First-principles data

Crystal, Space group, Case, Functional, Remark, Result
IrCdRbCl6, P312, "(11-20)-oriented surface, 9.8 Å thick layer", PBEsol, -, electron affinity 5.3 eV
Ga3Cd2ZnV, C2/m, -, r2SCAN+SOC, doubtful: the cell and its end members may not have kept one structure, energy of mixing from VZn3Ga3 and VCd3Ga3 in the R-3m structure 13.34 meV/atom